Formula; Symmetry; Case; Functional; Remark; Result
1T-MnSe2; P-3m1; +2.25% biaxial strain in the (0001) plane, other dimensions held; PBEsol+DMFT; -; "largest lasting moment of a d shell in the paramagnet 3.206 μB; largest instantaneous moment of a d shell 3.432 μB"
orthorhombic GeLa₄Pt₂Si₅; #42; -; PBEsol; -; bulk modulus 100 GPa
orthorhombic AlAs₅BGa₃; #44; -; PBEsol; -; electron effective mass 0.09 m_e
GaAl6P4As3; R3m; -; SCAN+rVV10; doubtful: it includes the strain energy of another functional's geometry; formation energy -0.62 eV/atom
monoclinic BBrMg₂N₂; #15; -; LAK; -; calculated smallest direct gap 4.632 eV
monoclinic CuNbO₃; #12; +1% (001) biaxial strain; r2SCAN; -; lowest optical phonon at the zone centre (negative if imaginary) 36.19 cm⁻¹
CdLaZnIn2; I-4m2; -; PBEsol; -; lowest optical phonon at the zone centre (negative if imaginary) 19.71 cm⁻¹
monoclinic Cd₃SeTe₂; #15; -; r2SCAN; -; mean distance from the Cd site to its 6 nearest neighbours 2.997 Å
monoclinic Co₄FePd; #10; -; PBEsol+DMFT; -; "largest lasting moment of a d shell in the paramagnet 2.460 μB; largest instantaneous moment of a d shell 2.722 μB"
rhombohedral As₅Ga₈Sb₃; #160; -; r2SCAN+D3(BJ)-ATM; doubtful: it includes the strain energy of another functional's geometry; formation energy -0.32 eV/atom
trigonal Al₃CoPd₂; #164; -; LDA; -; volume 12.9 Å³/atom
monoclinic Br₄Cl₂NaTeTl; #5; with the lattice vectors of KNaTeBr₄Cl₂; r2SCAN; without LO-TO splitting; highest zone-center phonon 242 cm-1
wurtzite CdS; -; +3% [0001] uniaxial strain; PET-OMAD-S (machine-learned potential); -; "energy relative to the unstrained cell 4.530 meV/atom; uniaxial stress, positive in tension 2.028 GPa"
rhombohedral As₂Ga₄InP₃; #160; -; HSE06; -; calculated smallest direct gap 1.568 eV
orthorhombic CoPd₅; #65; -; PET-OMat-S (machine-learned potential); -; lowest optical phonon at the zone centre (negative if imaginary) 119.6 cm⁻¹
MgHg2Sn2Se5; R3m; -; PET-OMat-S (machine-learned potential); -; volume 25.2 Å³/atom
tetragonal BGaLi₂Se₄; #82; -; r2SCAN; -; electron effective mass 0.45 m_e
hexagonal Ni₂Zn₃Zr; #191; -; PBEsol; -; "resistivity times mean free path, ρλ (in the basal plane) 13.49 10⁻¹⁶ Ω m²; resistivity times mean free path, ρλ (along c) 7.949 10⁻¹⁶ Ω m²; Poisson's ratio (Hill average) 0.309; longitudinal speed of sound in a polycrystal 5.432 km/s; transverse speed of sound in a polycrystal 2.857 km/s; elastic Debye temperature 396.7 K"
tetragonal SiZn₄; #121; with the lattice vectors of Au₄Si; HSE06; -; calculated band gap 0.00 eV
orthorhombic AuCo₂Fe₂Ti; #44; -; MVS; doubtful; magnetic moment 1.22 μB/atom
orthorhombic Al₂GaMo₃Sb₃; #42; -; HSE06; -; "density of states within about 0.4 eV of the Fermi level 0.070 states/eV per atom; energy of mixing from MoAlSb and MoGaSb in the I4mm structure 1.366 meV/atom"
orthorhombic MoSi₂Zr₃; #65; -; PBEsol; -; formation energy -0.56 eV/atom
orthorhombic Ca₂MgTe₃; #63; -; LDA; doubtful: it includes the strain energy of another functional's geometry; formation energy -1.26 eV/atom
anti-Ruddlesden–Popper As₂Ca₄O; -; -; HSEsol; -; calculated band gap 1.90 eV
tetragonal CuFePd₂; #123; -; PBEsol; -; "density of states within about 0.2 eV of the Fermi level 0.674 states/eV per atom; mean Fermi velocity 4.460 10⁵ m/s; spin polarisation near the Fermi level -50.86 %; shear modulus (Hill average) 68.18 GPa; Young's modulus (Hill average) 182.4 GPa; elastic constant C11 277.3 GPa"
In4Al2PSb5; P3m1; -; r2SCAN; -; formation energy -0.21 eV/atom
orthorhombic Co₂MnPd₃Ti₃Zr₃; #35; -; HSE06; -; calculated band gap 0.00 eV
rhombohedral As₃Be₄Na; #166; -; HSE06; -; calculated band gap 1.19 eV
Sr2CdH6; Fm-3m; -; PBEsol; -; bulk modulus 43 GPa
Pd3Pt; I4/mmm; -; r2SCAN; -; "resistivity from phonons at 300 K (in the basal plane) 12.67 μΩ cm; resistivity from phonons at 300 K (along c) 14.92 μΩ cm; electron-phonon coupling constant λ 0.473; electrons' mean free path at 300 K 5.458 nm"
LiZrIrSn; F-43m; -; TM; -; electron effective mass 0.56 m_e
CoAgCu3; R3m; -; PBEsol; -; formation energy 0.19 eV/atom